Calculated properties

Q: What does r²SCAN+rVV10 give for O3-NaVS$_{2}$?
A: The bulk modulus K is 66 GPa.

Task: estimate the r²SCAN with the gap of HSE06, with independent particles result for silicon ditelluride [#122].
Answer: imaginary refractive index k of the film at 532 nm 0.01 and film RI at 532 nm 3.28

Q: What does Boltzmann equation in PET-OMat, on a structure that the potential relaxed and DFT didn't give for Sm3AsO7 [C2/m] (temperature: 300)?
A: The average lattice thermal conductivity at 300 K from the Boltzmann transport equation with a machine-learned potential is 2.19 W/m-K, the κ$_{ph}$ at 300 K along the most thermally conductive direction, from the BTE using a machine learning potential (MLP) is 2.67 W/m-K, the lowest directional lattice thermal conductivity at 300 K from the Boltzmann transport equation with a machine-learning interatomic potential is 1.67 W/m-K, the ratio of largest to smallest principal lattice thermal conductivity at 300 K from the phonon Boltzmann equation with a machine-learnt potential is 1.60, the MLIP-BTE average κ$_{lat}$ at 300 K with no isotope scattering is 2.20 W/m-K and the phonon ⟨Γ/ω⟩ at 300 K (MLIP, BTE) is 2.29 %.

Q: What does r²SCAN+rVV10 give for PbHfS3 [Pnma]?
A: The magnetic moment is 0.00 μB per atom.